DFT results

the aqueous cleavage of the Si-N bond of Si(NH2)3-NHSi(CH3)3 (a cluster model of SiCN) by H3PO4, 3 further explicit waters, etchant at 1 mol/L, associative path / ωB97M-V/SMD//B3LYP-D4 (remark: this method missed its lab check) / Gibbs free energy of intermediate 7 (adduct) relative to the separated reactants at 25 °C -99.2 kJ/mol / Gibbs energy of the eighth transition state relative to the separated reactants (H transfer, 25 °C) -70.6 kJ/mol / Gibbs energy of the eighth intermediate relative to the separated reactants (adduct, 25 °C) -74.8 kJ/mol / Gibbs energy of the ninth transition state relative to the separated reactants (Si-N breaks, 25 °C) -54.8 kJ/mol / free energy of the product complex with respect to the isolated reactants at 25 °C -112.6 kJ/mol
low-density non-crystalline InGaZnO<sub>4</sub> (mass density 5.53 g/cm³), In atom (neighbours O at 2.07, 2.13, 2.14, 2.24 and 2.27 Å; nearest metal Ga at 3.02 Å; 7.21 Å from the defect) at an O vacancy holding one H (charge 0; as H on metal; the missing O was bonded to 1 In and 2 Ga; nearest metals Ga at 1.7 Å, In at 2.3 Å, Ga at 2.5 Å, Ga at 3.5 Å and Zn at 3.6 Å) / LAK on r²SCAN geometries (remark: a learned potential made the glass; it may ionize in a larger cell; this form is never the stable one in HSE06) / s-like net spin within the atom's PAW radius 0.005 electrons / p spin population ρ<sub>p</sub> inside the atom's PAW sphere 0.001 electrons / n<sub>d</sub>↑ − n<sub>d</sub>↓ in the atom's PAW sphere 0.000 electrons
reaction Ni(CH3C(CH2)CH3)Cl* → NiCl* + CH3C(CH2)CH3* on Al/Ni-terminated NiAl(110) / optB88-vdW//rev-vdW-DF2 (remark: the same calculation in rev-vdW-DF2 missed its lab check; only an estimate, as no saddle converged) / E<sub>a</sub> from the adsorbed reactant 1.37 eV
Nb<sub>3</sub>B<sub>3</sub>C (Cmcm), structure optimized with r2SCAN, axes chosen so that b > a > c / r²SCAN + SOC + Boltzmann transport with a constant mean free path (remark: not checked against measurements) / transverse orbital magnetoresistance Δρ/ρ at Bλ = 100 T nm (averaged over three axes) 4.0 % / transverse orbital magnetoresistance Δρ/ρ at Bλ = 1000 T nm (averaged over three axes) 93 % / longitudinal orbital MR (three-axis average, field × mean free path = 100 T nm) 1.9 % / longitudinal orbital MR (three-axis average, field × mean free path = 1000 T nm) 24 %
gas-phase ion-pair formation e⁻ + Mo(NMe2)2 → Mo(NMe2)⁺ + NMe2⁻ + e⁻ / B2GP-PLYP-D3(BJ)//ωB97X-D3(BJ) (remark: not checked against measurements) / thermodynamic energy threshold E<sub>thr</sub> at 0 K 9.00 eV
zinc-blende CdTe (F-43m), Fe on Cd's site, with the pure elements as reservoirs / r²SCAN+rVV10 with HSE06 band edges (remark: not checked against measurements) / energy of defect formation with the Fermi level at the gap centre 1.31 eV / most stable charge state with the Fermi level at midgap 0.00 e
splitting of CCC(C)O* into co-products CCO* and C2* on the (321) face of molybdenum / rev-vdW-DF2 (remark: this method missed its lab check) / E<sub>a</sub> from the adsorbed reactant 0.25 eV
β-Si3N4 (P63/m), In on Si's site, charge -3, In relaxed off the site, like an interstitial beside a vacancy / r²SCAN / shortest In–N distance among the neighbors of In and of its initial site 2.20 Å / longitudinal spring constant between indium and its nearest nitrogen atom among the neighbors of its relaxed and initial positions 6.5 eV/Å² / interatomic distance from In to each of its 2nd to 3rd nearest N among the neighbours of In and of its original site 2.31 Å / k<sub>stretch</sub>(In–N) for the 2nd–3rd nearest N neighbouring In or its starting site 3.4 eV/Å² / d(In–N) for the 4th closest N atom among the neighbours of In and of its initial site 3.74 Å / In–N stretching force constant for the 4th nearest N among the neighbors of In and of its initial site -0.5 eV/Å²
AlAs (aluminium arsenide), Au<sub>Al</sub> center / r²SCAN (remark: the spin is unsure) / unpaired-spin count for q = -1 1 / unpaired-spin count for q = -2 0.0 / on-site magnetic moment of Au in the -1 charge state, integrated over the PAW sphere 0.17 μB
splitting of Ge(OH)<sub>3</sub>-OSi(OH)<sub>3</sub> (model cluster for the oxide of SiGe) at its Ge–O bond by HF together with H<sub>3</sub>O⁺ in aqueous medium, reactants plus 3 explicit H2O, preformed etchant complex conc. 1 M, associative mechanism / PBE0-D3(BJ)/SMD//B3LYP-D4 (remark: this method missed its lab check) / free energy of the product complex with respect to the isolated reactants at 25 °C 15.2 kJ/mol
clean (-111) face of ZrO<sub>2</sub> in the monoclinic phase, surface Zr atom (bonded to 6 O, and to Cl of the adsorbate; 1.2 Å below the adsorbate-free surface's top heavy atom; one of 4 alike) beside the adsorbed product of the step HfCl4 → HfCl3* + Cl*, 0.75 nm⁻² coverage / r²SCAN ΔSCF on r²SCAN+rVV10 geometries (remark: its lab check passed, but had no case like this; its calibration, in a metal, may not carry over; the product may have lower forms; less sure for a transition metal in a compound) / E<sub>B</sub>(Zr 3d5/2) (adsorbate-free surface E<sub>vac</sub> = 0, calibrated to one experimental line) 186.89 eV
CaF2-type cobalt disilicide, diffusion of the Nb<sub>Co</sub>-V<sub>Co</sub> complex, path: the lowest for long-range travel / PBEsol (remark: a rival form or path lies close; not checked against measurements) / migration volume (positive if pressure raises the barrier) 5.2 Å^3 / dE_m/dε for in-plane biaxial strain, (001) plane (ε > 0 in tension, min. over orientations) -211 meV/% / rate of change of the diffusion barrier with equibiaxial tensile strain in the (001) plane, highest value over orientations 129 meV/% / minimum strain derivative of the migration barrier over orientations, uniaxial stress along [100] (tensile strain positive) -126 meV/% / maximum strain derivative of the migration barrier over orientations, uniaxial stress along [100] (tensile strain positive) 85 meV/%
Ir substituted at the Mo position in non-crystalline Mo<sub>2</sub>C, averaged over sites / PBEsol on r²SCAN geometries (remark: not checked against measurements; a learned potential made the glass; some hops differ from the host atom's; sites were chosen for an easy hop of the host's atom) / E<sub>bind</sub> to an adjacent Mo vacancy (> 0 for attraction) 0.19 eV / activation energy of the vacancy hop relative to that of Mo itself (difference in barriers minus vacancy binding) -0.15 eV
the Σ29 (423)[11-2] symmetric tilt grain boundary in rock-salt TiN / PBEsol (remark: not checked against measurements) / grain-boundary energy, γ<sub>GB</sub> 2.598 J/m^2
gas-phase reaction MgCp(tBu) → MgCp + tBu / a collision-limit estimate on ωB97M(2)//PBE0-D3(BJ) (remark: not checked against measurements) / common logarithm of an upper bound on the high-pressure-limit rate constant in s⁻¹ at 200 °C -3.9 / common logarithm of an upper bound on the high-pressure-limit rate constant in s⁻¹ at 300 °C 0.0 / common logarithm of an upper bound on the high-pressure-limit rate constant in s⁻¹ at 400 °C 2.8
monoclinic HfO2 (P21/c), S on O's site next to interstitial O, charge -2, on the O site with 3 Hf at 2.04 to 2.14 Å, atom: O with 3 Hf at 2.10 to 2.18 Å, 4 O at 2.35 to 2.62 Å and 1 S at 2.70 Å, part of the defect / HSE06 ΔSCF on r²SCAN geometries (remark: such values missed their lab check) / O 1s core-level shift with respect to the site-averaged pristine bulk value -1.50 eV
wurtzite-structure Zn<sub>0.67</sub>Mg<sub>0.33</sub>O with 4.17% cation-site occupancy by aluminum and 2.08% charge-compensating metal-site vacancies, zero pressure, one Zn<sub>29</sub>Mg<sub>16</sub>Al<sub>2</sub>O<sub>48</sub> SQS, single-domain state / r²SCAN+rVV10 (remark: not checked against measurements) / piezoelectric tensor component e<sub>33</sub> 1.49 C/m2 / piezoelectric tensor component e<sub>31</sub> -0.66 C/m2 / piezoelectric tensor component e<sub>15</sub> -0.47 C/m2 / effective thin-film piezoelectric coefficient e<sub>31</sub>,f -1.50 C/m2
In<sub>2</sub>O<sub>3</sub> with an amorphous structure, In atom (bonded to 6 O; 3.67 Å from the defect) at interstitial H (charge -1; as a hydroxyl; nearest metals In at 2.6 Å, In at 2.7 Å, In at 2.8 Å, In at 2.9 Å and In at 3.0 Å) / LAK on r²SCAN geometries (remark: such values missed their lab check, which had only other elements; a learned potential made the glass; metals trap two of the electrons, and in HSE06 such forms are almost never as stable as charge +1; includes a lasting rearrangement of the glass; the sign means little, as η is near 1) / ¹¹⁵In NMR quadrupolar coupling parameter C_Q -95 MHz
P segregant at the N-terminated Ru(0001)/TiN(111) coincidence interface, area per solute 1.01 nm², supercell with 16:13 surface cells, rotation angle 13.9°, in-plane strains in TiN of 0.3% and 0.3% / r²SCAN (remark: not checked against measurements; an idealized interface, with no sites tried inside the TiN) / solute segregation energy to the free TiN fracture surface relative to a substitutional site in bulk Ru (negative if bound) -1.96 eV
gas-phase reaction GaCl2(NEtMe) → GaHCl2 + MeN=CHMe / CCSD(T)//PBE0-D3(BJ) (remark: not checked against measurements) / heat of reaction at 298 K (ΔH, negative if exothermic) 116.0 kJ/mol
amorphous SiO<sub>2</sub> surface with an OH density of 4.1 nm⁻², reaction O-H* + HfCl4 → O-HfCl3* + HCl at a full inhibitor layer of CF3COOH (bound by CF3COOH + OH* → C2O2F3* + H2O; 3.4 per nm²), less one molecule per cell,, lateral cell area 1.45 nm², under 10 Pa of gas / transition-state theory on optB88-vdW//r²SCAN+rVV10 (remark: not checked against measurements; one patch of a glass that a learned potential made; the slab has a lower form; with estimated vibrations) / E<sub>a</sub>(from adsorbed state, 250 °C) in the Arrhenius rate law 0.47 eV / decadic logarithm of the rate coefficient in s⁻¹ for reaction out of the adsorbed state at 250 °C 8.6 / log10(k<sub>rev</sub>/s⁻¹) at 250 °C 12.0 / log10 of the reactive sticking probability at 250 °C -0.7
wurtzite AlN with Gd on 8.33% of the cation sites, (0001) film at +2% biaxial strain, one quasi-random Al44Gd4N48 cell / LDA (remark: the same calculation in r2SCAN+rVV10 missed its lab check) / high-frequency relative permittivity ε<sub>∞</sub> perpendicular to c 4.88 / optical dielectric constant along the c-axis 5.04
gaseous IrMe(CO), name: carbonyl(methyl)iridium / binary-encounter-Bethe (BEB) theory on Hartree-Fock orbitals with an ωB97M-V threshold (remark: not checked against measurements; Hartree-Fock's electronic state may differ from DFT's) / total ionisation cross section σ<sub>ion</sub> for 8 eV electrons 0.0201 Å² / total ionisation cross section σ<sub>ion</sub> for 10 eV electrons 0.423 Å² / total ionisation cross section σ<sub>ion</sub> for 12 eV electrons 1.23 Å² / total ionisation cross section σ<sub>ion</sub> for 15 eV electrons 2.67 Å² / total ionisation cross section σ<sub>ion</sub> for 20 eV electrons 5.20 Å² / total ionisation cross section σ<sub>ion</sub> for 30 eV electrons 8.85 Å²
aqueous oxidation of the Si-H bond of SiH(SiH3)2-H (a cluster model of silicon) by H2O2 with HCl, +3 explicit H2O, [preassociated etchant] = 1 M, one-step oxidation / ωB97M-V/SMD//B3LYP-D4 (remark: this method missed its lab check; probably too high, as this functional overestimates saddles with a long O-O bond) / effective activation Gibbs energy at 25 °C (maximum rise above the lowest preceding minimum, reactants included) 140.3 kJ/mol / decadic logarithm of the Eyring–Polanyi rate per bond in s⁻¹ at 25 °C with the pre-formed etchant complex at 1 mol dm⁻³ -11.8
gaseous InMe2(NH2)⁻, doublet, anion of: amidodimethylindium / ωB97X-D3(BJ) / ZPE correction 2.541 eV
otherwise H-covered 4H-SiC(000-1) with bilayer steps, reaction CH3* → CH2* + H* (decomposition of an adsorbed fragment; the group's H moves to a surface Si atom that is two bonds from its site) at two neighbouring atoms of a step's edge (Si-CH3 and bare Si), 2.62 nm² cell / r²SCAN+rVV10 (remark: this method missed its lab check on barriers) / activation energy E<sub>a</sub> 1.40 eV / backward reaction barrier 0.93 eV
amorphous In-Ga-Zn oxide (In:Ga:Zn = 3:1:2), H atom (neighbours Ga at 1.77 Å (which has 4 O), In at 1.83 Å (4 O); nearest O at 2.29 and 2.48 Å) at interstitial H (charge -1; as H on metal; nearest metals Ga at 1.8 Å, In at 1.8 Å, Zn at 2.9 Å, In at 3.0 Å and In at 3.3 Å) / r²SCAN (remark: such values missed their lab check, which had only other elements; a learned potential made the glass; usually not the lowest form at this charge) / ²H NMR quadrupolar coupling parameter C_Q 0.054 MHz / EFG asymmetry parameter η 0.49
aqueous cleavage of the Sb-O bond of Sb(OH)2-OSb(OH)2 (a cluster model of the native oxide of a III-V compound of Sb) by OH⁻, explicit solvation by 3 further H2O, 1 mol dm⁻³ etchant, by an associative mechanism / ωB97M-V/SMD//B3LYP-D4 (remark: this method missed its lab check) / gas-phase electronic component of the free-energy barrier at 25 °C -121.3 kJ/mol / continuum solvation contribution to ΔG‡ at 25 °C 76.2 kJ/mol / zero-point vibrational energy (ZPVE) contribution to the Gibbs energy of activation at 25 °C 13.3 kJ/mol / thermal enthalpy contribution to the Gibbs free energy of activation at 25 °C -2.5 kJ/mol / entropic contribution (−TΔS‡) to the Gibbs free energy of activation at 25 °C 60.5 kJ/mol
sapphire (aluminum(III) oxide), Si<sub>Al</sub>-V<sub>Al</sub> associate, charge 0, spin 1, about C1 symmetry, nucleus: Al with 6 O at 1.84 to 1.99 Å, 1.87 Å from the atom with the most spin, mean of 2 alike / PBEsol on HSE06 geometries (remark: the isotropic part lacks core polarization) / isotropic ²⁷Al HFCC -8.11 MHz / axial hyperfine coupling constant b of ²⁷Al with A∥ = a + 2b 0.46 MHz
dissociation of adsorbed PO into adsorbed O and P on Ru(10-15) / optB88-vdW//rev-vdW-DF2 (remark: not checked against measurements) / reaction energy at infinite separation of the adsorbed species -0.95 eV
F-covered Si(100)-p(2×1) with all dimers doubly occupied (one F per dimer Si), Cl atom (bonded to Hf; one of 4 alike) of intact adsorbed HfCl4, 0.85 nm⁻² coverage / PBEsol ΔSCF on r²SCAN+rVV10 geometries (remark: not checked against measurements; at best metastable, as a reacted form is lower) / Cl 2p3/2 core-level shift with respect to Hf-bound Cl in gaseous HfCl<sub>4</sub> -1.15 eV
Ir(111)-(2×2)-O (θ = 1/4, fcc sites), C atom (bonded to H, N and C; one of 2 alike) of intact adsorbed pyridine, 0.98 nm⁻² coverage / r²SCAN on r²SCAN+rVV10 geometries (remark: at best metastable, as a reacted form is lower) / ground-state partial charge on C from Bader analysis 0.46 e / Bader charge on C in the core-hole state, including the charge of the hole -0.75 e / adsorbate Bader electron gain in the core-hole state (overstates charge transfer) 0.73